First-principles data

SevenNet-0 (machine-learned potential) gives ordered AgBr0.25Cl0.75 (Pm-3m) a formation energy referenced to the Fm-3m phases of AgBr and AgCl of 0.984 meV atom⁻¹.